Computed values

Calculations on Ag1 Zn1 Zr4 (space group #123) with DFT (PBEsol) (remark: without LO-TO splitting) yield a highest optical phonon frequency at Γ of 203 1/cm.